Simulation summary

Task: estimate the scalar-relativistic r2SCAN result for the Br + Rh system (two neutral atoms in free space) (lowest electronic state found, interaction energy divided by the bare nuclear Coulomb repulsion) (remark: not checked against measurements).
Answer: V(r)/[Z₁Z₂e²/(4πε₀r)] at a separation of 1.5 Å 0.000964, V(r)/[Z₁Z₂e²/(4πε₀r)] at a separation of 1.6 Å 0.000549, V(r)/[Z₁Z₂e²/(4πε₀r)] at a separation of 1.8 Å 5.09e-05, V(r)/[Z₁Z₂e²/(4πε₀r)] at a separation of 2 Å -0.000187 and V(r)/[Z₁Z₂e²/(4πε₀r)] at a separation of 2.2 Å -0.000305

Q: What does scalar-relativistic r2SCAN give for the Sr + Y system (two neutral atoms in free space) (lowest electronic state found, interaction energy divided by the bare nuclear Coulomb repulsion) (remark: not checked against measurements)?
A: The V(r)/[Z₁Z₂e²/(4πε₀r)] at a separation of 0.7 Å is 0.0242, the V(r)/[Z₁Z₂e²/(4πε₀r)] at a separation of 0.8 Å is 0.0176, the V(r)/[Z₁Z₂e²/(4πε₀r)] at a separation of 0.9 Å is 0.0130, the V(r)/[Z₁Z₂e²/(4πε₀r)] at a separation of 1 Å is 0.00966, the V(r)/[Z₁Z₂e²/(4πε₀r)] at a separation of 1.1 Å is 0.00721 and the V(r)/[Z₁Z₂e²/(4πε₀r)] at a separation of 1.2 Å is 0.00537.

Task: estimate the scalar-relativistic r2SCAN result for an isolated pair of neutral Ir and Pt atoms (lowest electronic state found, the interaction energy over the bare nuclei's repulsion) (remark: not checked against measurements; lacks spin-orbit coupling, which matters here).
Answer: V(r)/[Z₁Z₂e²/(4πε₀r)] at a separation of 1.8 Å 3.97e-05, V(r)/[Z₁Z₂e²/(4πε₀r)] at a separation of 2 Å -5.52e-05 and V(r)/[Z₁Z₂e²/(4πε₀r)] at a separation of 2.2 Å -9.54e-05

Q: What does scalar-relativistic r2SCAN give for the Kr + Tc system (two neutral atoms in free space) (lowest electronic state found, interaction energy divided by the bare nuclear Coulomb repulsion) (remark: not checked against measurements; r2SCAN's free Tc atom has a configuration that isn't the lowest in CCSD(T))?
A: The V(r)/[Z₁Z₂e²/(4πε₀r)] at a separation of 1 Å is 0.00865, the V(r)/[Z₁Z₂e²/(4πε₀r)] at a separation of 1.1 Å is 0.00614, the V(r)/[Z₁Z₂e²/(4πε₀r)] at a separation of 1.2 Å is 0.00439, the V(r)/[Z₁Z₂e²/(4πε₀r)] at a separation of 1.3 Å is 0.00315, the V(r)/[Z₁Z₂e²/(4πε₀r)] at a separation of 1.4 Å is 0.00226 and the V(r)/[Z₁Z₂e²/(4πε₀r)] at a separation of 1.5 Å is 0.00162.

Q: What does scalar-relativistic r2SCAN give for the He + Mg system (two neutral atoms in free space) (lowest electronic state found, interaction energy divided by the bare nuclear Coulomb repulsion) (remark: not checked against measurements)?
A: The V(r)/[Z₁Z₂e²/(4πε₀r)] at a separation of 1.2 Å is 0.0175, the V(r)/[Z₁Z₂e²/(4πε₀r)] at a separation of 1.3 Å is 0.0135, the V(r)/[Z₁Z₂e²/(4πε₀r)] at a separation of 1.4 Å is 0.0108, the V(r)/[Z₁Z₂e²/(4πε₀r)] at a separation of 1.5 Å is 0.00881, the V(r)/[Z₁Z₂e²/(4πε₀r)] at a separation of 1.6 Å is 0.00739 and the V(r)/[Z₁Z₂e²/(4πε₀r)] at a separation of 1.8 Å is 0.00546.

Task: estimate the scalar-relativistic r2SCAN result for an isolated pair of neutral He and Ni atoms (lowest electronic state found, the interaction energy over the bare nuclei's repulsion) (remark: not checked against measurements).
Answer: V(r)/[Z₁Z₂e²/(4πε₀r)] at a separation of 2 Å 0.000603, V(r)/[Z₁Z₂e²/(4πε₀r)] at a separation of 2.2 Å 0.000465, V(r)/[Z₁Z₂e²/(4πε₀r)] at a separation of 2.4 Å 0.000345, V(r)/[Z₁Z₂e²/(4πε₀r)] at a separation of 2.6 Å 0.000244 and V(r)/[Z₁Z₂e²/(4πε₀r)] at a separation of 2.8 Å 0.000166

Task: estimate the scalar-relativistic r2SCAN result for the Be + Ag system (two neutral atoms in free space) (lowest electronic state found, interaction energy divided by the bare nuclear Coulomb repulsion) (remark: not checked against measurements).
Answer: V(r)/[Z₁Z₂e²/(4πε₀r)] at a separation of 0.125 Å 0.399, V(r)/[Z₁Z₂e²/(4πε₀r)] at a separation of 0.15 Å 0.347, V(r)/[Z₁Z₂e²/(4πε₀r)] at a separation of 0.2 Å 0.274, V(r)/[Z₁Z₂e²/(4πε₀r)] at a separation of 0.25 Å 0.220, V(r)/[Z₁Z₂e²/(4πε₀r)] at a separation of 0.3 Å 0.175 and V(r)/[Z₁Z₂e²/(4πε₀r)] at a separation of 0.35 Å 0.139

Task: estimate the scalar-relativistic r2SCAN result for an isolated pair of neutral Se and Pt atoms (lowest electronic state found, the interaction energy over the bare nuclei's repulsion) (remark: not checked against measurements; lacks spin-orbit coupling, which matters here).
Answer: V(r)/[Z₁Z₂e²/(4πε₀r)] at a separation of 1.1 Å 0.00374, V(r)/[Z₁Z₂e²/(4πε₀r)] at a separation of 1.2 Å 0.00249, V(r)/[Z₁Z₂e²/(4πε₀r)] at a separation of 1.3 Å 0.00162, V(r)/[Z₁Z₂e²/(4πε₀r)] at a separation of 1.4 Å 0.00102, V(r)/[Z₁Z₂e²/(4πε₀r)] at a separation of 1.5 Å 0.000591 and V(r)/[Z₁Z₂e²/(4πε₀r)] at a separation of 1.6 Å 0.000294